Calculated properties

Crystal, Symmetry, Functional, Result, experimental value
KLaTc2O6, R32, r2SCAN, net spin moment 0.00 μB/atom, -
GdOBr, P4/nmm, r²SCAN+rVV10, maximum magnetic moment on an individual atom 6.85 μ_B; saturation magnetization 0.00 T; energy change from FM to the most stable non-FM ordering -5 meV per magnetic atom, -
monoclinic TiO2, C2/m, r²SCANh, calculated VBM–CBM gap 4.24 eV, TiO2 (phase not stated): band gap = 3.22 eV
ordered inverse spinel Mg2TiO4, -, DD-r²SCANH, minimum direct energy gap less the fundamental gap with the dielectric-dependent hybrid DD-r²SCANH 0.00 eV, -